Computed values

Formula	Space group	System	Method	Result
Al3SbAs2	Imm2	-	HSE	calculated bandgap 1.6 eV
Ni2Sn3O8	#166	start: HSE06	DFT (HSE06)	HSE06 starting-point band gap for G0W0 3.92 eV
Sr2FeRuO6	#1	-	r²SCAN	ρ_calc 5.91 g cm⁻³; energy relative to competing phases -39 meV/atom
FeRhAl2	#139	-	r²SCAN	G 94 GPa; elastic modulus 237 GPa
Mo3C2H	P-6m2	-	r²SCAN	bulk modulus 324 GPa
Fe3In2GaO9	#193	-	r2SCAN+U	max. atomic moment 3.80 μ_B; magnetization 0.00 T; energy gain of the FM state over the most stable alternative spin configuration -218 meV per magnetic atom
Ga2IrO6	#5	-	r²SCAN	max. atomic moment 0.99 μ_B; magnetization 0.00 T; energy gain of the FM state over the most stable alternative spin configuration -100 meV per magnetic atom
Zr2AlN MAX phase	-	(10-13) face	r²SCAN	γ_surf 1.9 J/m²